Calculated properties

Within r2SCAN+rVV10, SrAu2As4 (Fddd) is found to have a Fermi-level DOS projected onto Sr 4d orbitals (per eV per Sr atom) of 0.006, a Fermi-level DOS projected onto Au 5d orbitals (per eV per Au atom) of 0.001, a Fermi-level DOS projected onto As 4s orbitals (per eV per As atom) of 0.001 and a Fermi-level DOS projected onto As 4p orbitals (per eV per As atom) of 0.036.